Calculated properties

According to RPBE, the BaPb$_2$Bi$_2$ (0001) surface (space group R-3m, rhombohedral) has an adsorption energy of H by RPBE of 1.12 eV. At the RPBE level, the Mg$_2$Rh (001) surface (space group I4/mmm, tetragonal) shows an adsorption energy of H by RPBE of -0.19 eV, an adsorption energy of S by RPBE of -1.71 eV and an adsorption energy of H less that of S by RPBE of 1.52 eV. At the RPBE level, the FeGe$_3$ (010) surface (space group P-1, triclinic) shows an adsorption energy of H by RPBE of 0.05 eV, an adsorption energy of N by RPBE of 0.57 eV and an adsorption energy of H less that of N by RPBE of -0.521 eV. According to RPBE, the hollandite BaRu$_6$O$_{12}$ (100) surface (space group P4/n, tetragonal) has an adsorption energy of H by RPBE of -0.90 eV, an adsorption energy of CH3 by RPBE of 0.25 eV and an adsorption energy of H less that of CH3 by RPBE of -1.15 eV. According to RPBE, the ZrTeSe (11-20) surface (space group P3m1, trigonal) has an adsorption energy of H by RPBE of 0.57 eV. At the RPBE level, the (20-1) surface of Hf2CuGe2 (space group C2/m) shows an adsorption energy of H by RPBE of -0.419 eV. According to RPBE, the Pd$_8$Ge (301) surface (space group I4/mmm, tetragonal) has an adsorption energy of H by RPBE of -0.38 eV. According to RPBE, the YZrSb (001) surface (space group I4/mmm, tetragonal) has an adsorption energy of H by RPBE of -0.28 eV, an adsorption energy of S by RPBE of -1.85 eV and an adsorption energy of H less that of S by RPBE of 1.58 eV. At the RPBE level, the (111) surface of Ti4Cu2O (space group Fd-3m) shows an adsorption energy of H by RPBE of -0.99 eV. At the RPBE level, the CoPt$_8$ (301) surface (space group I4/mmm, tetragonal) shows an adsorption energy of H by RPBE of -0.35 eV. According to RPBE, SrMg$_9$Ga$_3$ (space group C2/m, monoclinic) has an adsorption energy of H by RPBE of -0.29 eV. According to RPBE, chalcopyrite MgGeAs$_2$ (remark: −0.10 eV on another face) has an adsorption energy of H by RPBE of 0.16 eV. According to RPBE, the Zr$_3$AsTe$_3$ (001) surface (space group P2$_1$/m, monoclinic) has an adsorption energy of H by RPBE of 0.47 eV, an adsorption energy of OH by RPBE of -0.88 eV and an adsorption energy of H less that of OH by RPBE of 1.35 eV. According to RPBE, the GdCoIn$_5$ (112) surface (space group P4/mmm, tetragonal) has an adsorption energy of H by RPBE of -0.32 eV. According to RPBE, the La$_3$Pd$_2$Cu$_9$ (123) surface (space group Immm, orthorhombic) has an adsorption energy of H by RPBE of -0.19 eV. At the RPBE level, the MoAs$_2$ (20-1) surface (space group C2/m, monoclinic) shows an adsorption energy of H by RPBE of 0.14 eV, an adsorption energy of OH by RPBE of 0.605 eV and an adsorption energy of H less that of OH by RPBE of -0.47 eV.